solution-phase oxidation of the Ge-Ge linkage of Ge(GeH₃)₃-GeH₃ (a molecular cluster representing germanium) by H₂O₂ together with NH₃ in water, one-step oxidation by 1 molar preassociated etchant with 3 added explicit waters | ωB97M-V/SMD//B3LYP-D4 (remark: this method missed its lab check; probably too high, as this functional overestimates saddles with a long O-O bond) | electronic energy of the transition state relative to the separated reactants (2 Ge-O bonds form, Ge-Ge breaks, O-O breaks and H transfer) 76.3 kJ/mol
hydroxylated monoclinic HfO2(001), with 7.6 bridging OH per nm², then modified (added HCl: 5.7 per nm²), recoil ejection of Cl from the surface, kick along the outward normal to the Cl atom, which has no covalent bonds to the surface and is outermost, 1.06 nm² cell at 0 K, one trajectory after a recoil of 5.597 eV | r2SCAN molecular dynamics | elevation of Cl relative to its starting height at an elapsed time of 10.3 fs 0.56 Å | elevation of Cl relative to its starting height at an elapsed time of 19.3 fs 1.02 Å | elevation of Cl relative to its starting height at an elapsed time of 29.8 fs 1.51 Å | elevation of Cl relative to its starting height at an elapsed time of 41.8 fs 2.02 Å | elevation of Cl relative to its starting height at an elapsed time of 55.3 fs 2.55 Å
reaction Co(acac)2* → Co(acac)* + acac* on Co/Si-terminated CoSi(100) precovered with 20.5 Co per nm², 1.56 nm² cell, acac: acetylacetonate | harmonic transition-state theory on r2SCAN+rVV10//rev-vdW-DF2 (remark: the same calculation in rev-vdW-DF2 missed its lab check on clean surfaces' barriers; the energy of spin polarization is rev-vdW-DF2's; only an estimate, as no saddle converged; the slab's lower magnetic state isn't used; may be too fast, as any rise to the separated fragments isn't counted; may be off by tenths of an eV, from the treatment of spin; may be bound too weakly, as this method favours another spin) | log10(kf/s⁻¹) at 200 °C 3.2 | log10(kf/s⁻¹) at 300 °C 4.8 | log10(kf/s⁻¹) at 400 °C 6.0
bare Ru(0001), band of the Si-Cl stretch of Cl bonded to Si (mixed with the Ru-Si stretch of Si bonded to three Cl and Ru; one mode per cell) at the reacting site after the step SiCl4 → SiCl3* + Cl*, 1.0 nm² cell | PBEsol (remark: not checked against measurements; the product may have lower forms) | infrared band strength per cell for out-of-plane polarisation 68 km/mol
gas-phase reaction HfCp2Cl2 + cyclo[CH2SiH2CH2SiH2] → Hf(CH2SiH2CH2SiH2(cyclo[CHCHCHCHCH]))CpCl2, second reactant: a molecular model of a carbosilane ring of two Si; surface modeled: a low-k organosilicate | ωB97X-D3(BJ) (remark: another of the model's groups binds in the highest saddle, which may lie too low) | entropy change from separated reactants to the transition state on the singlet potential energy surface at 298 K and 1 bar -200.9 J/(mol K) | ZPE contribution to ΔH‡ relative to the separated reactants on the singlet surface 5.7 kJ mol⁻¹
Si on N's site with added H near the interface of Si3N4 on the polar faces of GaN, 3.9 Å deep in GaN, interface 1, Ga-face (0001) GaN/Si₃N₄ | r²SCAN (remark: one site in one model; includes a wider rearrangement of the stack; its depth differs with its charge; the same calculation in HSE06 missed its lab check) | defect transition level (+4/+3) above EV of GaN 0.80 eV | defect transition level (+3/+2) above EV of GaN 1.12 eV | defect transition level (+2/+1) above EV of GaN 1.68 eV | defect transition level (+1/0) above EV of GaN 1.94 eV
reaction Ir(cod)(Cp)* → Ir(cyclo[CCHCHCHCH])(cod)* + H* on Ir(111) precovered with 5.6 CO per nm², 1.61 nm² cell, cod: 1,5-cyclooctadiene | harmonic transition-state theory on r2SCAN+rVV10//rev-vdW-DF2 (remark: the same calculation in rev-vdW-DF2 missed its lab check on clean surfaces' barriers; the barrier may be too low, as DFT didn't follow the whole path; any barrier to entering the layer is left out; may be too fast, as any rise to the separated fragments isn't counted) | log₁₀ of the reaction probability per gas-surface collision at 300 °C, without blocking by the layer 0.0
gaseous GaH3(thf), name: trihydrido(tetrahydrofuran)gallium | binary-encounter-Bethe (BEB) theory on G0W0 levels//ωB97X-D3(BJ) (remark: this method missed its lab check) | maximum total electron ionization cross section σ_max 16.6 Å²
bare W(110) surface, Br atom (bonded to 3 W of the surface; one of 2 alike) of reacted Br2 (split into 2 × Br (on W)), θ = 0.88 nm⁻² | PBEsol ΔSCF on r2SCAN+rVV10 geometries (remark: not checked against measurements; other products may be lower) | Br 3d5/2 XPS BE shift (ref. Br bonded to Br in Br₂ gas, adsorbate-free surface WF added) -2.66 eV
H-covered AlN(0001), neutral Sb atom on N's site, H on three top atoms in four, 1.00 nm² cell | r2SCAN+rVV10 (remark: includes a rearrangement of the surface; charges from the smooth valence density) | Bader charge of the Sb atom (in the second atomic layer) -1.64 e | Bader charge of the Sb atom (in the fourth atomic layer) -2.14 e
hydroxylated bixbyite Y₂O₃(111), OH_br density = 3.1 nm⁻² (br = bridging), reaction O-H* + ZnEt2 → O-ZnEt* + C2H6 (first ligand exchange), periodic surface cell, 1.94 nm² | RPBE//r2SCAN+rVV10 (remark: not checked against measurements) | energy of adsorption before reaction, with negative values for bound states 0.26 eV | reaction energy ΔE, separated reactants → separated products -0.62 eV | energy of the adsorbed products relative to the separated reactants, before desorption -0.39 eV | desorption energy of the gaseous product -0.24 eV
gaseous MoO2(NH2)2, name: diamidodioxomolybdenum | binary-encounter-Bethe (BEB) theory on G0W0 levels//ωB97X-D3(BJ) (remark: not checked against measurements) | total ionisation cross section σ_ion for 70 eV electrons 13.2 Å² | total ionisation cross section σ_ion for 100 eV electrons 13.2 Å² | total ionisation cross section σ_ion for 200 eV electrons 11.1 Å² | total ionisation cross section σ_ion for 500 eV electrons 6.76 Å² | total ionisation cross section σ_ion for 1000 eV electrons 4.17 Å²
InGaZnO₄ in the amorphous state, reaction Ga-O + HCl → Ga-Cl + H-O of one molecule with one Ga-O bond, at one 1.91 Å bond picked for a low transition state and for a low product, with the attacked Ga bonded to 5 O, and the leaving O to 3 Ga at angles of 125° and 131° to the bond, in the product | r2SCAN+rVV10 (remark: a learned potential made the glass; other bonds change too; the molecule falls apart with no barrier) | Bader charge on Ga at the site of attack 1.89 e | Bader charge of the leaving oxygen -1.30 e | atoms-in-molecules (AIM) net charge of the molecule's chlorine -0.70 e | AIM charge on the hydrogen atom being transferred 0.62 e
H₃PO₄-facilitated reaction of water with SiHF₂-SiH₃ (a silicon cluster model) that breaks the Si–Si bond in aqueous solution, extra explicit waters: 3, etchant: 1 M, mechanism: associative | PBE0-D3(BJ)/SMD//B3LYP-D4 (remark: this method missed its lab check) | relative Gibbs energy of the pre-reactive complex (25 °C, separated reactants as zero) 16.2 kJ mol⁻¹ | ΔG‡(TS1) vs. separated reactants (Si–O formation + H transfer, 25 °C) 42.0 kJ mol⁻¹ | Gibbs free energy of the intermediate (adduct) relative to the separated reactants at 25 °C 29.4 kJ mol⁻¹ | G_rel(TS2) for Si-Si scission and H transfer (T = 25 °C, isolated reactants = 0) 96.3 kJ mol⁻¹ | Gibbs free energy of the product complex relative to the separated reactants at 25 °C -86.1 kJ mol⁻¹
Zr(NEtMe)4 adsorbed on Si(100)-(2×1), with one NH2 and one H on each dimer, and every NH2 on the same side of the row, non-dissociative adsorption, θ = 0.42 nm⁻² | HSE06-D3//r2SCAN+rVV10 (remark: not checked against measurements) | E_ads (negative for stable adsorption) -0.99 eV
pristine Mo(110), band of the antisymmetric stretch of H bonded to Mo and Si (mixed with the symmetric stretch of H bonded to Mo and Si; one mode per cell) at the reacting site before the step SiH2* → SiH* + H* (earlier: SiH4 dissociates at its bond to H, then the fragment gives H to the face), supercell cross-section 1.1 nm² | rev-vdW-DF2 (remark: such values missed their lab check in r2SCAN+rVV10) | harmonic frequency 1027 cm⁻¹
bare Rh(111), ordered monolayer of the carboxylic acid C13H10O2 (R-COOH → RCOO* + ½ H2, R = biphenyl-4-yl), 4.6 molecules per nm², 2 per cell | r2SCAN+rVV10 on rev-vdW-DF2 geometries (remark: not checked against measurements) | grafting energy per molecule from the vapour onto the ungrafted surface (favourable when negative) -1.74 eV | work function of the unfunctionalized surface 5.25 eV
hydroxylated hexagonal (wurtzite) ZnO(101̄0) with terminal OH at 3.0, bridging OH at 3.0 and H₂O at 3.0 per nm², Ti atom (in C9H21O3Ti; bonded to 3 O, and to O of the surface) of the adsorbed product of the step O-H* + Ti(OiPr)4 → O-Ti(OiPr)3* + iPrOH, θ = 0.75 nm⁻² | r2SCAN on r2SCAN+rVV10 geometries (remark: the product may have lower forms; less sure, as electrons probably drifted into a level that the hole pulls down) | Ti Bader charge (core-hole state, incl. hole charge) 1.99 e | screening electrons gained by the adsorbate with the core hole (Bader count, which overstates charge transfer) 0.43
amorphous In-Ga-Zn oxide (In:Ga:Zn = 1:1:4), Ga atom (bonded to 4 O; 2.88 Å from the defect) at interstitial H (charge -1; as a hydroxyl; nearest metals Zn at 2.3 Å, Zn at 2.5 Å, Zn at 2.5 Å, Zn at 2.6 Å and Ga at 2.9 Å) | r²SCAN (remark: such values missed their lab check; a learned potential made the glass; it may ionize in a larger cell; metals trap two of the electrons, and in HSE06 such forms are almost never as stable as charge +1; includes a lasting rearrangement of the glass) | gallium-71 quadrupolar coupling C_Q 26.8 MHz | ηQ 0.61
Si1 Ti1 (Pnma), germanium in an interstitial position (Geᵢ) | optB86b-vdW on r2SCAN geometries (remark: not checked against measurements; it pushes an atom of Si off its site) | solution energy of Ge relative to bulk Ge 4.10 eV
β-Si₃N₄, hafnium-hafnium pair (Hf_Si–Hf_Si), charge -1, spin 1/2, about C1 symmetry, nucleus: Si with 4 N at 1.66 to 1.74 Å, 3.06 Å from the atom with the most spin | HSE06 (remark: the isotropic part lacks core polarization) | ²⁹Si A-tensor principal component of least magnitude -42.7 MHz | intermediate-magnitude principal value of the ²⁹Si hyperfine tensor -42.8 MHz | largest-magnitude principal component of A(²⁹Si) -49.7 MHz
Al8SbAs7 (F-43m), Mg on Al's site, an ordered alloy, on the 16e site with 3 As + 1 Sb neighbours at a mean 2.49 Å | r²SCAN | number of unpaired electrons per defect of charge 0 1 | number of unpaired electrons per defect of charge -1 0.0
perovskite SrZrO3 with 1 Y for Zr and 1 Nb for Zr in 8 formula units, lowest arrangement found, stress-free, space group P-1, pseudocubic axes a ≤ b ≤ c | PBEsol on r2SCAN+rVV10 geometries (remark: not checked against measurements) | average BEC of O along a -2.79 e | site-averaged b-axis Born effective charge of oxygen -2.80 e | ⟨Z*cc⟩ of O -2.80 e
MgZnO₂ in space group Pmc2₁ doped to 1.3×10²¹ cm⁻³ with W on the Mg sublattice (6.25% of sites), long-range-ordered alloy, q = 0 dopant with periodic images, r2SCAN lattice of the undoped host, site point group m, no SOC | LAK on r2SCAN geometries (remark: not checked against measurements; another form is close in energy, and other methods may prefer it) | average majority-spin W d-level energy in the conduction band above the valence-band edge 4.86 eV | lower edge of the majority-spin W d band in the conduction band relative to the VBM 4.69 eV | top of the majority-spin W d level in the conduction band above the valence band edge 5.22 eV | fractional occupation of the majority-spin W d level in the CB 0.0 % | fraction on W of the W d level in the majority-spin conduction band 58 %
4H-SiC (P63mc), Be on Si's site next to P on C's site, 4H polytype, charge 0, spin 1/2, on the hexagonal site of Si and the quasi-cubic site of C, about C1 symmetry, nucleus: C with 1 Be at 1.85 Å and 3 Si at 1.86 to 1.88 Å, 2.91 Å from the atom with the most spin | HSE06 | carbon-13 contact hyperfine coupling 36.6 MHz | anisotropic ¹³C HFC A_aniso (A∥ = A_iso + 2A_aniso) 18.5 MHz | Voronoi spin population of the atom 0.183 electrons | s-projected spin magnetization within the atom's PAW sphere 0.008 electrons | p contribution to the site's PAW-sphere spin magnetisation 0.104 electrons
amorphous indium gallium zinc oxide with an atomic ratio of In:Ga:Zn = 1:2:1, O atom (bonded to 2 In and 2 Zn; 2.86 Å from the defect) at an O vacancy (charge 0; the missing O was bonded to 1 In and 2 Ga; nearest metals Ga at 1.5 Å, Ga at 1.6 Å, In at 2.3 Å, Zn at 2.9 Å and Zn at 2.9 Å) | r²SCAN (remark: such values missed their lab check; a learned potential made the glass; the sign means little, as η is near 1) | ¹⁷O NMR quadrupolar coupling parameter C_Q -2.09 MHz | ηQ 0.93
non-crystalline In-Ga oxide of metal composition In:Ga = 1:2, O atom (bonded to 3 In and 1 Ga; 3.22 Å from the defect) at interstitial H (charge +1; as a hydroxyl; nearest metals Ga at 2.3 Å, In at 2.4 Å, In at 2.6 Å, Ga at 2.7 Å and In at 2.9 Å) | HSE06 on r2SCAN geometries (remark: such values missed their lab check; a learned potential made the glass; the sign means little, as η is near 1) | ¹⁷O NMR quadrupolar coupling parameter C_Q 1.60 MHz
α-cristobalite SiO₂(101) surface with 2.4 OSi(CH3)3 and 2.4 OH groups per nm², C atom (in a molecule with no bond to the surface; bonded to 2 H and 2 C) of intact adsorbed (3-aminopropyl)triethoxysilane, θ = 0.61 nm⁻² | r2SCAN+rVV10 (remark: one of several forms of this termination) | minimum C–H bond length 1.09 Å | d_max(C–H) 1.10 Å | shortest C–C bond length 1.52 Å | maximum C–C bond length 1.53 Å | height h above the top non-H atom of the adsorbate-free slab 0.3 Å
aqueous-phase Si–H bond rupture in the hydrogen-rich nitride or polysilazane model SiH(NH₂)₂–H induced by HF₂⁻, 1 M etchant, 3 more waters treated explicitly, associative channel, distinct from the lowest-lying path found | r2SCAN-D4/SMD//B3LYP-D4 (remark: this method missed its lab check) | ΔG‡ at 25 °C (maximum rise in G from the reactants or any prior minimum) 81.1 kJ mol⁻¹
fourth transition state in the aqueous cleavage of the Y-O bond of YF2(H2O)-OY(OH)2(H2O) (a cluster model of Y2O3) by H2O2 (keeping its O-O bond), 3 further explicit waters, etchant at 1 mol/L, a path on which the metal first binds the new group; at this point: Y-O breaks | ωB97M-V/SMD//B3LYP-D4 | Wiberg bond order (WBO) of the yttrium–oxygen bond to the leaving group 0.11 | IAO partial charge of the central Y 1.45 e | partial charge on the leaving oxygen from intrinsic atomic orbital analysis -0.86 e
HfZrO4 (Pc), Si on Hf's site, net spin 1 μB at charge +1 and 0 μB at charge 0 | r²SCAN (remark: it has rearranged away from the named sites; this method missed its lab check) | trap level Et − Ev (1+/0) 0.37 eV | trap depth Ec − Et (1+/0) 4.10 eV
interstitial H in amorphous In-Ga-Sn oxide (In:Ga:Sn = 4:1:1), 155-atom sample no. 2, Fermi level at the conduction band minimum, against ½H2 | r²SCAN (remark: a learned potential made the glass; not checked against measurements) | formation energy E^f[X^q] of the lowest-energy site, q = +1 -1.65 eV | lowest formation energy over sites at charge -1, considering only hydride configurations at -1 0.97 eV